| Compound | Space group | Functional | ΔH$_{f}$ [eV atom⁻¹] |
|---|---|---|---|
| HfUBaS$_{6}$ | P$\bar{3}$1c, trigonal | r²SCAN+rVV10 | -1.73 |